First-principles data

With DFT (r2SCAN), we obtain for interstitial Au in rutile MgF2 [P42/mnm] (remark: the guest may have taken a host atom's site) a d_NN(Au–F) at q = +3 of 1.90 angstrom and a d_NN(Au–F) at q = +2 of 2.02 angstrom.